Calculated properties

We ran B3LYP-D4/C-PCM on the aqueous cleavage of the Si-O bond of Si(CH3)2-O in the ring Si(CH3)2O(SiH2O)2 (a cluster model of a low-k organosilicate) by F⁻ (3 further explicit waters, etchant at 1 mol/L, associative path) (remark: this method missed its lab check) and found that its free-energy increase ΔG at 25 °C between the two states identified by ωB97M-V as setting the barrier is 78.8 kJ/mol.

When an In atom (bonded to 6 O at 2.13 to 2.21 Å) in amorphous InGaZnO_x (In/Ga/Zn molar ratio 2/1/1) (defect-free quenched configuration #5) is calculated with LAK on r2SCAN geometries (remark: such values missed their lab check, which had only other elements; a learned potential made the glass), the C_Q (e²qQ/h) of ¹¹⁵In is -83 MHz.

When the reaction Ti(N(CH3)2)4(g) + Si2Cl6(g) + H2(g) → TiSi2(s) + 4 CH3NCH2(g) + 6 HCl(g) is calculated with ωB97M(2) with measured sublimation enthalpies and rev-vdW-DF2's formation energy of the solid (remark: the same calculation in ωB97M-V missed its lab check), the reaction enthalpy at 298 K is 8.29 eV.

We ran HSE06 + Boltzmann transport with a constant mean free path on Nb3Se4 (P63/m) (r2SCAN structure) (remark: the same calculation in r2SCAN missed its lab check; the mean Hall coefficient's sign depends on the scattering that is assumed; so anisotropic that a polycrystal's value can lie far from the mean; numerically unsure, as it hardly conducts in one direction) and found that its ordinary RH at 295 K (H ∥ a, low-field limit, negative if electron-like) is 4.83 ×10⁻¹⁰ m³/C, its ordinary Hall coefficient R0 in the low-field limit (T = 295 K, H ∥ c, negative for electrons) is 70.3 ×10⁻¹⁰ m³/C and its direction-averaged ordinary low-field Hall coefficient RH at 295 K (negative for electrons) is 26.7 ×10⁻¹⁰ m³/C.

We ran r²SCAN on a near-interface Si dangling-bond defect backed by one Si and two O in SiO2 on Si(110) (1.4 Å into the amorphous SiO2 from interface 1, total charge 0, reaction: Si• + H2 → Si-H + H) (remark: one path at one site in one model; the released atom ends up bonded, not free; the same calculation in HSE06 missed its lab check) and found that its initial-state energy relative to the isolated neutral dangling bond and gas-phase H2 is 0.09 eV, its apparent activation energy relative to the separated neutral dangling bond and gas-phase H2 is 0.91 eV, its EFS relative to neutral DB + H2(g) is 0.13 eV and its reaction energy from isolated reactants to isolated products is 0.84 eV.

When the reaction Zr* + 4 F* + 4 Al(CH3)3(g) → Zr(CH3)4(g) + 4 AlF(CH3)2(g) at the added Zr atom (originally bonded to 6 F) on β-ZrF4(100) with one added ZrF4 unit (surface area of 1.54 nm² per cell) is calculated with HSE06-D3(BJ)//r2SCAN+rVV10 (remark: r2SCAN+rVV10 missed its lab check on which materials etch), the overall reaction energy per removed atom is 3.00 eV.

We ran ωB97M-V/SMD//B3LYP-D4 on Si-C bond breaking by F⁻ in the water-solvated SiF3-CH3 cluster model of a low-dielectric-constant organosilicate (no further explicit waters, etchant at 1 mol/L, associative path) (remark: this method missed its lab check; the change with temperature is unreliable; rough, as its top isn't a saddle; B3LYP-D4 and ωB97M-V disagree, so the saddle may be misplaced; with so few waters the separated reactants lie too high, so the etchant seems too reactive) and found that its ΔG‡ at 80 °C (maximum rise in G from the reactants or any prior minimum) is 244.1 kJ/mol and its log₁₀(k_TST/s⁻¹) per bond (80 °C, [etchant] = 1 M) is -23.2.

When the polar Pca2₁ phase of Hf0.5Zr0.5O2 with 3.12 cat.% Ca and compensating vacancies on 1.56% of O sites (film constrained in plane to the (001) net of the polar phase, biaxially strained by +2%, own lowest-energy orientation, alloy modeled by one Zr16Hf15CaO63 SQS) is calculated with r2SCAN+rVV10, the average effective coordination number of O is 3.3 and the mean bond distance of O to its bonded neighbours is 2.145 angstrom.

When one oxygen atom introduced into the amorphous Ti37Al27C36 structure (mean over cells, most stable site half filled in equilibrium with ideal triplet O2 gas) is calculated with PBEsol on rescaled r2SCAN geometries (remark: not checked against measurements; the glass itself settled at a site, which makes this unsure; a site's energy may be too low, if the glass itself settled; a most stable site has a host atom moved to another place, and a lower one may have been missed; a learned potential made the glass), the log₁₀[p_gas(25 °C)/bar] is -139.8, the log₁₀[p_gas(100 °C)/bar] is -109.8 and the log₁₀[p_gas(400 °C)/bar] is -56.8.

We ran RPBE//rev-vdW-DF2 on CNH* → NH* + C* on C/Rh(111) (C precoverage = 4.0 nm⁻²) (in-plane cell area 1.01 nm²) (remark: the layer rearranges into a higher form than its reference, and a lower one may exist; the barrier may be too high, as the path starts above the reactants' lowest state) and found that its reverse reaction barrier with respect to separately adsorbed products is 1.59 eV.

When an isolated neutral C–Na atom pair (lowest electronic state found, head-on collision, vs. center-of-mass energy) is calculated with scalar-relativistic r2SCAN (remark: not checked against measurements), the apsis of the collision at 1 eV is 1.569 angstrom, the apsis of the collision at 3 eV is 1.455 angstrom, the apsis of the collision at 10 eV is 1.177 angstrom, the apsis of the collision at 30 eV is 0.875 angstrom, the apsis of the collision at 100 eV is 0.620 angstrom and the apsis of the collision at 300 eV is 0.4345 angstrom.

When the reaction CoCp(CO)2 → C7H4CoO2* + H* (by C-H scission; CoCp(CO)2 = dicarbonyl(cyclopentadienyl)cobalt) on clean (110) facet of W (A = 1.13 nm² per cell) is calculated with r2SCAN+rVV10, the C–H separation at the saddle point for the bond that breaks is 1.43 angstrom and the lower limit of the transition-state imaginary frequency is 863 cm⁻¹.